Simulation summary

| formula | functional | remark | thermochemical threshold energy at 0 K [eV] |
|---|---|---|---|
| Br⁺ fragment ion production via e⁻ + SiClBr₃ → SiClBr₂ + Br⁺ + 2e⁻ in the gas phase | ωB97M-V//ωB97X-D3(BJ) | not checked against measurements | 15.51 |
| Cl⁺ fragment ion production via e⁻ + RhCl(CO) → Rh(CO) + Cl⁺ + 2e⁻ in the gas phase | CCSD(T)//ωB97X-D3(BJ) | not checked against measurements; a ground state's spin is unsure | 16.18 |
| the gas-phase dissociative ionization e⁻ + SiCpF → SiCp⁺ + F + 2 e⁻ | r²SCAN-D4//ωB97X-D3(BJ) | not checked against measurements | 11.29 |
| the gas-phase dissociative electron attachment e⁻ + Cr(PF3) → Cr + PF3⁻ | PBE0-D3(BJ)//ωB97X-D3(BJ) | not checked against measurements | 0.32 |
| gas-phase dissociative ionization e⁻ + GeMe(CF3) → Ge(CF3)⁺ (rearranged) + CH3 + 2 e⁻ | r²SCAN-D4//ωB97X-D3(BJ) | not checked against measurements | 10.00 |
| gas-phase dissociative electron attachment e⁻ + TeMe(NHMe) → Te(NHMe)⁻ + CH3 | CCSD(T)//ωB97X-D3(BJ) | not checked against measurements | 0.52 |
| gas-phase dissociative electron attachment e⁻ + SiMe2(CF3) → SiMe(CF3) + CH3⁻ | PBE0-D3(BJ)//ωB97X-D3(BJ) | not checked against measurements | 2.94 |
| the gas-phase dissociative electron attachment e⁻ + Sn(OH)(OiPr) → Sn(OH) + OiPr⁻ | B2GP-PLYP-D3(BJ)//ωB97X-D3(BJ) | not checked against measurements | 1.90 |